Calculated properties

When tetragonal Sm16YbZn7Sb32 (space group I-42m, #121) is calculated with r2SCAN+rVV10, the formation energy is -0.85 eV/atom.

When the (001) surface of Ti3Pd7 (space group C2/m) is calculated with r2SCAN meta-GGA, the surface energy is 1.94 J/m2.

When rhombohedral Bi6UO12 (space group R-3, #148) is calculated with DD-r2SCANH with spin-orbit coupling, the calculated band gap is 3.30 eV.

We ran r2SCAN+rVV10 on a monoclinic Sb3O4F(001) slab (space group P21/c, #14) and found that its surface energy is 0.14 J/m2.